Simulation summary

We ran HSE06 on the (100) surface of SrAuP [Cmc21, orthorhombic] (film 12.0 angstroms in thickness) and found that its electron affinity (EA) is 3.46 eV.
When a neutral hafnium-site vacancy (V_{Hf}) (site 2 of 2) in Hf2GaC [R3m, rhombohedral] (28-site supercell, all Δμ = 0 relative to the elemental phases) is calculated with HSE06 (remark: doubtful: it includes the strain energy of another functional's geometry), the defect formation energy is 5.59 eV.